First-principles data

SrLa2Te4 in I-42d, No. 122 | r2SCAN+rVV10 | average vibrational frequency of the strontium atoms: 105 1/cm | average vibrational frequency of the lanthanum atoms: 95 1/cm | average vibrational frequency of the tellurium atoms: 96 1/cm
Sr2MnHfO6 in I4/m, No. 87 | r2SCAN+U | average vibrational frequency of the strontium atoms: 130 1/cm | average vibrational frequency of the manganese atoms: 351 1/cm | average vibrational frequency of the hafnium atoms: 172 1/cm | average vibrational frequency of the oxygen atoms: 412 1/cm
KCO2N3 in P21/c, No. 14 | r²SCAN | average vibrational frequency of the potassium atoms: 107 1/cm | average vibrational frequency of the carbon atoms: 837 1/cm | average vibrational frequency of the oxygen atoms: 464 1/cm | average vibrational frequency of the nitrogen atoms: 694 1/cm
Y2NiCoO6 in P21/c, No. 14 | r2SCAN+U | average vibrational frequency of the yttrium atoms: 182 1/cm | average vibrational frequency of the nickel atoms: 247 1/cm | average vibrational frequency of the cobalt atoms: 340 1/cm | average vibrational frequency of the oxygen atoms: 427 1/cm
CaIrO4 in P21, No. 4 | r²SCAN | average vibrational frequency of the calcium atoms: 206 1/cm | average vibrational frequency of the iridium atoms: 193 1/cm | average vibrational frequency of the oxygen atoms: 437 1/cm
ZnPt3O8 in R-3m | r2SCAN+rVV10 | average phonon frequency: 386 1/cm | θ_D (from mean phonon frequency): 740 K | largest gap in the vibrational density of states (VDOS): 0 1/cm | ZPE: 71.8 meV atom⁻¹ | specific heat capacity at constant volume c_V (T = 298 K): 0.281 J/g·K
Ba3CoNb2O9 in P-3m1, No. 164 | r2SCAN+U | average vibrational frequency of the barium atoms: 107 1/cm | average vibrational frequency of the cobalt atoms: 195 1/cm | average vibrational frequency of the niobium atoms: 254 1/cm | average vibrational frequency of the oxygen atoms: 386 1/cm
CsCa(CO3)F in P-62m, No. 189 | r²SCAN | average vibrational frequency of the cesium atoms: 76 1/cm | average vibrational frequency of the calcium atoms: 220 1/cm | average vibrational frequency of the carbon atoms: 1004 1/cm | average vibrational frequency of the oxygen atoms: 481 1/cm | average vibrational frequency of the fluorine atoms: 207 1/cm
GeSiAsP in P3m1, No. 156 | r2SCAN+rVV10 | average vibrational frequency of the germanium atoms: 202 1/cm | average vibrational frequency of the silicon atoms: 334 1/cm | average vibrational frequency of the arsenic atoms: 178 1/cm | average vibrational frequency of the phosphorus atoms: 278 1/cm
melilite-type Y2Be2SiO7 | r²SCAN | average vibrational frequency of the yttrium atoms: 187 1/cm | average vibrational frequency of the beryllium atoms: 692 1/cm | average vibrational frequency of the silicon atoms: 598 1/cm | average vibrational frequency of the oxygen atoms: 496 1/cm
Mg5Si2O8F2 in P21/c, No. 14 | r²SCAN | average vibrational frequency of the magnesium atoms: 329 1/cm | average vibrational frequency of the silicon atoms: 601 1/cm | average vibrational frequency of the oxygen atoms: 511 1/cm | average vibrational frequency of the fluorine atoms: 300 1/cm
Na3Li3Cr2F12 in Ia-3d | r2SCAN+U | average vibrational frequency of the sodium atoms: 173 1/cm | average vibrational frequency of the lithium atoms: 459 1/cm | average vibrational frequency of the chromium atoms: 344 1/cm | average vibrational frequency of the fluorine atoms: 297 1/cm
SnB2O3F2 in P31m, No. 157 | r2SCAN+rVV10 | average vibrational frequency of the tin atoms: 114 1/cm | average vibrational frequency of the boron atoms: 852 1/cm | average vibrational frequency of the oxygen atoms: 578 1/cm | average vibrational frequency of the fluorine atoms: 370 1/cm
TmP5 in P21/m, No. 11 | r²SCAN | average vibrational frequency of the thulium atoms: 102 1/cm | average vibrational frequency of the phosphorus atoms: 306 1/cm
ZnH2Cl2 in P42/mmc, No. 131 | r2SCAN+rVV10 (remark: At 298 K the displacement of H is too large for harmonic theory to hold) | average vibrational frequency of the zinc atoms: 149 1/cm | average vibrational frequency of the hydrogen atoms: 916 1/cm | average vibrational frequency of the chlorine atoms: 184 1/cm
RbNdO2 in R-3m, No. 166 | r²SCAN | average vibrational frequency of the rubidium atoms: 90 1/cm | average vibrational frequency of the neodymium atoms: 138 1/cm | average vibrational frequency of the oxygen atoms: 326 1/cm
MnAs2O6 in P-31m | r2SCAN+U | average vibrational frequency of the manganese atoms: 169 1/cm | average vibrational frequency of the arsenic atoms: 322 1/cm | average vibrational frequency of the oxygen atoms: 516 1/cm
As2O2Cl6 in P21/c | r2SCAN+rVV10 | average vibrational frequency of the arsenic atoms: 263 1/cm | average vibrational frequency of the oxygen atoms: 481 1/cm | average vibrational frequency of the chlorine atoms: 182 1/cm
cryolite-type Na3CrF6 | r2SCAN+U | average vibrational frequency of the sodium atoms: 195 1/cm | average vibrational frequency of the chromium atoms: 347 1/cm | average vibrational frequency of the fluorine atoms: 289 1/cm
gamma-TeO2 in P212121 | r²SCAN | average vibrational frequency of the tellurium atoms: 178 1/cm | average vibrational frequency of the oxygen atoms: 409 1/cm
FeAl2 in Fddd | r²SCAN | average phonon frequency: 278 1/cm | θ_D (from mean phonon frequency): 533 K | largest gap in the vibrational density of states (VDOS): 0 1/cm | ZPE: 51.6 meV atom⁻¹ | specific heat capacity at constant volume c_V (T = 298 K): 0.581 J/g·K
double perovskite La2NiRuO6 | r2SCAN+U | average phonon frequency: 301 1/cm | θ_D (from mean phonon frequency): 577 K | largest gap in the vibrational density of states (VDOS): 11 1/cm | ZPE: 55.9 meV atom⁻¹ | specific heat capacity at constant volume c_V (T = 298 K): 0.384 J/g·K
Ag2Pt3O8 in C2/m, No. 12 | r²SCAN | average phonon frequency: 346 1/cm | θ_D (from mean phonon frequency): 664 K | largest gap in the vibrational density of states (VDOS): 70 1/cm | ZPE: 64.4 meV atom⁻¹ | specific heat capacity at constant volume c_V (T = 298 K): 0.268 J/g·K
L12 ScPd3 in Pm-3m | r²SCAN | average vibrational frequency of the scandium atoms: 184 1/cm | average vibrational frequency of the palladium atoms: 132 1/cm
BiVO4 in Pbcn | r²SCAN | average vibrational frequency of the bismuth atoms: 86 1/cm | average vibrational frequency of the vanadium atoms: 398 1/cm | average vibrational frequency of the oxygen atoms: 406 1/cm
ordered GeTe0.5Se0.5 in R3m, No. 160 | r2SCAN+rVV10 | average vibrational frequency of the germanium atoms: 128 1/cm | average vibrational frequency of the tellurium atoms: 106 1/cm | average vibrational frequency of the selenium atoms: 114 1/cm
Rb2PdH4 in P42/mnm | r²SCAN | average vibrational frequency of the rubidium atoms: 67 1/cm | average vibrational frequency of the palladium atoms: 107 1/cm | average vibrational frequency of the hydrogen atoms: 996 1/cm
half-Heusler LuNiBi | r²SCAN | average phonon frequency: 125 1/cm | θ_D (from mean phonon frequency): 240 K | largest gap in the vibrational density of states (VDOS): 17 1/cm | ZPE: 23.3 meV atom⁻¹ | specific heat capacity at constant volume c_V (T = 298 K): 0.163 J/g·K
double perovskite CaMnTi2O6 in P42mc, No. 105 | r2SCAN+U | average vibrational frequency of the calcium atoms: 207 1/cm | average vibrational frequency of the manganese atoms: 177 1/cm | average vibrational frequency of the titanium atoms: 309 1/cm | average vibrational frequency of the oxygen atoms: 417 1/cm
ordered Hf0.75Zr0.25O2 in I-42m, No. 121 | r²SCAN | average vibrational frequency of the hafnium atoms: 148 1/cm | average vibrational frequency of the zirconium atoms: 219 1/cm | average vibrational frequency of the oxygen atoms: 457 1/cm
Co2Pt2O7 in Fd-3m | r2SCAN+U | average vibrational frequency of the cobalt atoms: 176 1/cm | average vibrational frequency of the platinum atoms: 208 1/cm | average vibrational frequency of the oxygen atoms: 474 1/cm
CaV2O(PO4)2 in Pnma, No. 62 | r2SCAN+U | average vibrational frequency of the calcium atoms: 192 1/cm | average vibrational frequency of the vanadium atoms: 299 1/cm | average vibrational frequency of the phosphorus atoms: 650 1/cm | average vibrational frequency of the oxygen atoms: 507 1/cm